Simulation summary

When an iodine dopant on a selenium site in NaAlSe2 [C2/c, #15] (1 of 16 replaced) is calculated with PBEsol (remark: doubtful: the moment doesn't fit the electron count, so bands are partly filled on this k-mesh), the total spin moment per cell is 0.888 Bohr magnetons and the maximum local spin moment is 0.150 Bohr magnetons.
When a platinum dopant on a rhodium site in MnRh2S4 [I41/amd, #141] (1 of 8 replaced) is calculated with r2SCAN+rVV10 (remark: doubtful), the total spin moment per cell is 0.192 Bohr magnetons and the maximum local spin moment is 4.127 Bohr magnetons.
When a phosphorus dopant on a silicon site (site 2 of 2) in Ti5Pt5Ge3Si2 [Cm, #8] (1 of 6 replaced) is calculated with PBEsol (remark: doubtful: the moment doesn't fit the electron count, so bands are partly filled on this k-mesh), the total spin moment per cell is 0.578 Bohr magnetons and the maximum local spin moment is 0.098 Bohr magnetons.
We ran r2SCAN+D3(BJ) on a phosphorus dopant on a tin site in antiperovskite Ca3SnO (1 of 8 replaced) (remark: doubtful) and found that its total spin moment per cell is 0.250 Bohr magnetons and its maximum local spin moment is 0.006 Bohr magnetons.
We ran r2SCAN+D3(BJ) on a tin dopant on a bismuth site in SrBi2S4 [R-3m, #166] (1 of 8 replaced) and found that its total spin moment per cell is 1 Bohr magnetons and its maximum local spin moment is 0.229 Bohr magnetons.
We ran MS0 on a beryllium dopant on a bismuth site in rhombohedral BiFeO3 (1 of 8 replaced) and found that its total spin moment per cell is 1 Bohr magnetons and its maximum local spin moment is 3.985 Bohr magnetons.
We ran AM05 on a neutral zirconium vacancy in ZrTiZn4 [F-43m, #216] (24 atoms per supercell) (remark: doubtful) and found that its total spin moment per cell is 4.176 Bohr magnetons.
We ran PBEsol on a neutral Cs vacancy in Cs2PbCl2At2 [I4/mmm] (35-atom cell) (remark: doubtful) and found that its total spin moment per cell is 0.455 Bohr magnetons and its maximum local spin moment is 0.051 Bohr magnetons.
When a neutral B vacancy in RbZn2BO3Br2 [R32] (36-atom cell) is calculated with r2SCAN, the total spin moment per cell is 3 Bohr magnetons and the maximum local spin moment is 0.889 Bohr magnetons.
When an iron dopant on a gallium site (site 1 of 2) in In2GaAs3 [R3, #146] (1 of 4 replaced) is calculated with r2SCAN, the total spin moment per cell is 5 Bohr magnetons and the maximum local spin moment is 3.640 Bohr magnetons.
We ran PBEsol on the neutral hydrogen interstitial in FePO4 [P-1, #2] (36 atoms per supercell) (remark: doubtful) and found that its total spin moment per cell is 0.009 Bohr magnetons and its maximum local spin moment is 3.755 Bohr magnetons.
When the neutral hydrogen interstitial in SrSnP2O8 [P-3, #147] (36 atoms per supercell) is calculated with optB86b-vdW, the total spin moment per cell is 1 Bohr magnetons and the maximum local spin moment is 0.433 Bohr magnetons.
When an arsenic dopant on an oxygen site (site 4 of 5) in Sr2Ta2O7 [Cmcm, #63] (1 of 28 replaced) is calculated with r2SCAN+D3(BJ), the total spin moment per cell is 1 Bohr magnetons and the maximum local spin moment is 0.438 Bohr magnetons.
When a gallium dopant on a tungsten site in monoclinic ZnWO4 (1 of 4 replaced) is calculated with AM05, the total spin moment per cell is 3 Bohr magnetons and the maximum local spin moment is 0.776 Bohr magnetons.
When a scandium dopant on a lanthanum site in LiLa2FeO6 [R-3, #148] (1 of 8 replaced) is calculated with r2SCAN+rVV10 (remark: not the ground state), the total spin moment per cell is 12 Bohr magnetons and the maximum local spin moment is 2.435 Bohr magnetons.
We ran GAM on a neutral chlorine vacancy in MnCl2Br2 [P-1, #2] (30 atoms per supercell) and found that its total spin moment per cell is 19 Bohr magnetons and its maximum local spin moment is 3.908 Bohr magnetons.